Calculated properties

With r²SCAN+rVV10, we obtain for Ba8PdZn2 (C2/m) a plasma frequency of 1.31 eV, a Fermi velocity vF (rms) of 2.17 ×10⁵ m/s, a resistivity–mean free path product (ρλ) of 68.8 ×10⁻¹⁶ Ω m², a min. plasma freq. of 1.19 eV, a largest intraband plasma frequency of 1.45 eV and a figure of merit ρλ along the optimal transport axis of 56.8 ×10⁻¹⁶ Ω m².
With r2SCAN, we obtain for tetragonal Ba2CaAu4Ge3 (P-4m2) a plasma frequency of 3.25 eV, a Fermi velocity vF (rms) of 4.87 ×10⁵ m/s, a resistivity–mean free path product (ρλ) of 24.0 ×10⁻¹⁶ Ω m², a min. plasma freq. of 2.70 eV, a largest intraband plasma frequency of 3.50 eV and a figure of merit ρλ along the optimal transport axis of 20.9 ×10⁻¹⁶ Ω m².
Calculations on MgHf2Al3 (P63/mmc) with r2SCAN yield a plasma frequency of 3.01 eV, a Fermi velocity vF (rms) of 3.52 ×10⁵ m/s, a resistivity–mean free path product (ρλ) of 21.2 ×10⁻¹⁶ Ω m², a min. plasma freq. of 2.95 eV, a largest intraband plasma frequency of 3.03 eV and a figure of merit ρλ along the optimal transport axis of 20.9 ×10⁻¹⁶ Ω m².
With r2SCAN, we obtain for Ca3CuAl3Ge2 (P-62m) a plasma frequency of 2.74 eV, a Fermi velocity vF (rms) of 5.70 ×10⁵ m/s, a resistivity–mean free path product (ρλ) of 38.7 ×10⁻¹⁶ Ω m², a min. plasma freq. of 2.70 eV, a largest intraband plasma frequency of 2.76 eV and a figure of merit ρλ along the optimal transport axis of 35.9 ×10⁻¹⁶ Ω m².
Calculations on Sc5Mg4 (P63/mcm) with r2SCAN yield a plasma frequency of 2.55 eV, a Fermi velocity vF (rms) of 2.52 ×10⁵ m/s, a resistivity–mean free path product (ρλ) of 20.1 ×10⁻¹⁶ Ω m², a min. plasma freq. of 2.45 eV, a largest intraband plasma frequency of 2.61 eV and a figure of merit ρλ along the optimal transport axis of 18.8 ×10⁻¹⁶ Ω m².
Calculations on Sc4ZrIn5 (P4/mmm) with r2SCAN yield a plasma frequency of 3.36 eV, a Fermi velocity vF (rms) of 4.28 ×10⁵ m/s, a resistivity–mean free path product (ρλ) of 20.6 ×10⁻¹⁶ Ω m², a min. plasma freq. of 1.69 eV, a largest intraband plasma frequency of 3.93 eV and a figure of merit ρλ along the optimal transport axis of 15.2 ×10⁻¹⁶ Ω m².
Calculations on hexagonal Zr6PtBi2 (P-62m) with r2SCAN yield a plasma frequency of 3.17 eV, a Fermi velocity vF (rms) of 3.69 ×10⁵ m/s, a resistivity–mean free path product (ρλ) of 18.6 ×10⁻¹⁶ Ω m², a min. plasma freq. of 1.72 eV, a largest intraband plasma frequency of 4.91 eV and a figure of merit ρλ along the optimal transport axis of 7.85 ×10⁻¹⁶ Ω m².
Calculations on tetragonal Zr5Bi4 (I4/m) with r²SCAN+rVV10 yield a plasma frequency of 2.47 eV, a Fermi velocity vF (rms) of 2.86 ×10⁵ m/s, a resistivity–mean free path product (ρλ) of 24.6 ×10⁻¹⁶ Ω m², a min. plasma freq. of 2.20 eV, a largest intraband plasma frequency of 2.95 eV and a figure of merit ρλ along the optimal transport axis of 16.8 ×10⁻¹⁶ Ω m².
With r2SCAN, we obtain for La5Ni2Cu (I4/mcm) a plasma frequency of 2.34 eV, a Fermi velocity vF (rms) of 2.56 ×10⁵ m/s, a resistivity–mean free path product (ρλ) of 25.5 ×10⁻¹⁶ Ω m², a min. plasma freq. of 2.31 eV, a largest intraband plasma frequency of 2.40 eV and a figure of merit ρλ along the optimal transport axis of 25.5 ×10⁻¹⁶ Ω m².
Calculations on K2YHfS4 (P2/m) with r2SCAN yield a plasma frequency of 2.71 eV, a Fermi velocity vF (rms) of 4.64 ×10⁵ m/s, a resistivity–mean free path product (ρλ) of 32.3 ×10⁻¹⁶ Ω m², a min. plasma freq. of 1.32 eV, a largest intraband plasma frequency of 3.53 eV and a figure of merit ρλ along the optimal transport axis of 20.2 ×10⁻¹⁶ Ω m².
Calculations on tetragonal La2Co3RhAs4 (P-4m2) with r2SCAN yield a plasma frequency of 2.41 eV, a Fermi velocity vF (rms) of 2.94 ×10⁵ m/s, a resistivity–mean free path product (ρλ) of 28.6 ×10⁻¹⁶ Ω m², a min. plasma freq. of 1.83 eV, a largest intraband plasma frequency of 2.65 eV and a figure of merit ρλ along the optimal transport axis of 24.3 ×10⁻¹⁶ Ω m².
Calculations on monoclinic Ga2Al5 (C2/c) with r2SCAN yield a plasma frequency of 9.86 eV, a Fermi velocity vF (rms) of 12.9 ×10⁵ m/s, a resistivity–mean free path product (ρλ) of 6.98 ×10⁻¹⁶ Ω m², a min. plasma freq. of 9.48 eV, a largest intraband plasma frequency of 10.20 eV and a figure of merit ρλ along the optimal transport axis of 6.59 ×10⁻¹⁶ Ω m².
Calculations on tetragonal ZrRhCu2 (I-4m2) with r2SCAN yield a plasma frequency of 4.25 eV, a Fermi velocity vF (rms) of 4.80 ×10⁵ m/s, a resistivity–mean free path product (ρλ) of 14.0 ×10⁻¹⁶ Ω m², a min. plasma freq. of 4.19 eV, a largest intraband plasma frequency of 4.28 eV and a figure of merit ρλ along the optimal transport axis of 14.0 ×10⁻¹⁶ Ω m².
Calculations on orthorhombic Sr2AuGe2Si (Fmmm) with r2SCAN yield a plasma frequency of 1.76 eV, a Fermi velocity vF (rms) of 4.81 ×10⁵ m/s, a resistivity–mean free path product (ρλ) of 78.4 ×10⁻¹⁶ Ω m², a min. plasma freq. of 1.38 eV, a largest intraband plasma frequency of 1.95 eV and a figure of merit ρλ along the optimal transport axis of 61.8 ×10⁻¹⁶ Ω m².
Calculations on tetragonal NbMn2Pt3 (P4/mmm) with r2SCAN yield a plasma frequency of 3.51 eV, a Fermi velocity vF (rms) of 5.34 ×10⁵ m/s, a resistivity–mean free path product (ρλ) of 24.2 ×10⁻¹⁶ Ω m², a min. plasma freq. of 2.44 eV, a largest intraband plasma frequency of 3.93 eV and a figure of merit ρλ along the optimal transport axis of 20.2 ×10⁻¹⁶ Ω m².
With r2SCAN, we obtain for Ca3Pt2Ag (Cmmm) a plasma frequency of 4.83 eV, a Fermi velocity vF (rms) of 8.52 ×10⁵ m/s, a resistivity–mean free path product (ρλ) of 18.8 ×10⁻¹⁶ Ω m², a min. plasma freq. of 4.52 eV, a largest intraband plasma frequency of 5.05 eV and a figure of merit ρλ along the optimal transport axis of 16.5 ×10⁻¹⁶ Ω m².
Calculations on LaRhCu (P-6m2) with r2SCAN yield a plasma frequency of 3.73 eV, a Fermi velocity vF (rms) of 4.49 ×10⁵ m/s, a resistivity–mean free path product (ρλ) of 16.3 ×10⁻¹⁶ Ω m², a min. plasma freq. of 3.14 eV, a largest intraband plasma frequency of 3.99 eV and a figure of merit ρλ along the optimal transport axis of 13.6 ×10⁻¹⁶ Ω m².
Calculations on monoclinic Ni6CuGa3 (P2_1/m) with r2SCAN yield a plasma frequency of 3.98 eV, a Fermi velocity vF (rms) of 3.67 ×10⁵ m/s, a resistivity–mean free path product (ρλ) of 12.0 ×10⁻¹⁶ Ω m², a min. plasma freq. of 3.31 eV, a largest intraband plasma frequency of 4.63 eV and a figure of merit ρλ along the optimal transport axis of 8.67 ×10⁻¹⁶ Ω m².
With r2SCAN, we obtain for La8AgSn2 (C2/m) a plasma frequency of 1.91 eV, a Fermi velocity vF (rms) of 2.08 ×10⁵ m/s, a resistivity–mean free path product (ρλ) of 30.8 ×10⁻¹⁶ Ω m², a min. plasma freq. of 1.46 eV, a largest intraband plasma frequency of 2.14 eV and a figure of merit ρλ along the optimal transport axis of 25.7 ×10⁻¹⁶ Ω m².
Calculations on tetragonal ThIrIn5 (P4/mmm) with r2SCAN yield a plasma frequency of 4.96 eV, a Fermi velocity vF (rms) of 6.53 ×10⁵ m/s, a resistivity–mean free path product (ρλ) of 13.8 ×10⁻¹⁶ Ω m², a min. plasma freq. of 3.66 eV, a largest intraband plasma frequency of 5.50 eV and a figure of merit ρλ along the optimal transport axis of 11.4 ×10⁻¹⁶ Ω m².
With r2SCAN, we obtain for orthorhombic Fe4RhAl5 (Pmmm) a plasma frequency of 2.24 eV, a Fermi velocity vF (rms) of 2.85 ×10⁵ m/s, a resistivity–mean free path product (ρλ) of 31.9 ×10⁻¹⁶ Ω m², a min. plasma freq. of 1.88 eV, a largest intraband plasma frequency of 2.83 eV and a figure of merit ρλ along the optimal transport axis of 21.5 ×10⁻¹⁶ Ω m².
Calculations on Ca4ScAg5 (P4/mmm) with r2SCAN yield a plasma frequency of 5.19 eV, a Fermi velocity vF (rms) of 5.61 ×10⁵ m/s, a resistivity–mean free path product (ρλ) of 11.3 ×10⁻¹⁶ Ω m², a min. plasma freq. of 4.62 eV, a largest intraband plasma frequency of 5.45 eV and a figure of merit ρλ along the optimal transport axis of 10.6 ×10⁻¹⁶ Ω m².
Calculations on monoclinic RbCoNbS3 (P2_1/m) with r2SCAN yield a plasma frequency of 0.36 eV, a Fermi velocity vF (rms) of 1.27 ×10⁵ m/s, a resistivity–mean free path product (ρλ) of 562 ×10⁻¹⁶ Ω m², a min. plasma freq. of 0.09 eV, a largest intraband plasma frequency of 0.59 eV and a figure of merit ρλ along the optimal transport axis of 232 ×10⁻¹⁶ Ω m².
Calculations on orthorhombic Y3Ru3Ga (Cmcm) with r2SCAN yield a plasma frequency of 2.67 eV, a Fermi velocity vF (rms) of 3.14 ×10⁵ m/s, a resistivity–mean free path product (ρλ) of 23.2 ×10⁻¹⁶ Ω m², a min. plasma freq. of 2.41 eV, a largest intraband plasma frequency of 2.88 eV and a figure of merit ρλ along the optimal transport axis of 17.8 ×10⁻¹⁶ Ω m².
With r2SCAN, we obtain for cubic CdO (Pm-3m) a plasma frequency of 1.11 eV, a Fermi velocity vF (rms) of 2.87 ×10⁵ m/s and a resistivity–mean free path product (ρλ) of 218 ×10⁻¹⁶ Ω m².
With r2SCAN, we obtain for CaMgAg2 (P4/mmm) a plasma frequency of 6.44 eV, a Fermi velocity vF (rms) of 9.10 ×10⁵ m/s, a resistivity–mean free path product (ρλ) of 11.8 ×10⁻¹⁶ Ω m², a min. plasma freq. of 6.42 eV, a largest intraband plasma frequency of 6.48 eV and a figure of merit ρλ along the optimal transport axis of 11.0 ×10⁻¹⁶ Ω m².
With r2SCAN, we obtain for tetragonal LaPd2AlSn (P4/nmm) a plasma frequency of 4.26 eV, a Fermi velocity vF (rms) of 4.92 ×10⁵ m/s, a resistivity–mean free path product (ρλ) of 15.6 ×10⁻¹⁶ Ω m², a min. plasma freq. of 2.47 eV, a largest intraband plasma frequency of 4.91 eV and a figure of merit ρλ along the optimal transport axis of 11.7 ×10⁻¹⁶ Ω m².
With r2SCAN, we obtain for tetragonal Mg2PtCu (P4/mmm) a plasma frequency of 7.05 eV, a Fermi velocity vF (rms) of 9.30 ×10⁵ m/s, a resistivity–mean free path product (ρλ) of 10.0 ×10⁻¹⁶ Ω m², a min. plasma freq. of 5.33 eV, a largest intraband plasma frequency of 7.76 eV and a figure of merit ρλ along the optimal transport axis of 8.82 ×10⁻¹⁶ Ω m².
Calculations on cubic Ba2AgSn (Fm-3m) with r2SCAN yield a plasma frequency of 3.51 eV, a Fermi velocity vF (rms) of 4.35 ×10⁵ m/s and a resistivity–mean free path product (ρλ) of 22.2 ×10⁻¹⁶ Ω m².
With r²SCAN+rVV10, we obtain for monoclinic Sr2GaSbP (P2_1/m) a plasma frequency of 2.22 eV, a Fermi velocity vF (rms) of 3.65 ×10⁵ m/s, a resistivity–mean free path product (ρλ) of 38.6 ×10⁻¹⁶ Ω m², a min. plasma freq. of 0.68 eV, a largest intraband plasma frequency of 3.38 eV and a figure of merit ρλ along the optimal transport axis of 16.8 ×10⁻¹⁶ Ω m².
Calculations on rhombohedral ZrNiAl2 (R-3m) with r2SCAN yield a plasma frequency of 3.18 eV, a Fermi velocity vF (rms) of 3.63 ×10⁵ m/s, a resistivity–mean free path product (ρλ) of 19.6 ×10⁻¹⁶ Ω m², a min. plasma freq. of 3.11 eV, a largest intraband plasma frequency of 3.31 eV and a figure of merit ρλ along the optimal transport axis of 18.0 ×10⁻¹⁶ Ω m².
Calculations on orthorhombic ErPdGa2 (Cmcm) with r2SCAN yield a plasma frequency of 4.58 eV, a Fermi velocity vF (rms) of 6.38 ×10⁵ m/s, a resistivity–mean free path product (ρλ) of 15.6 ×10⁻¹⁶ Ω m², a min. plasma freq. of 4.47 eV, a largest intraband plasma frequency of 4.74 eV and a figure of merit ρλ along the optimal transport axis of 13.8 ×10⁻¹⁶ Ω m².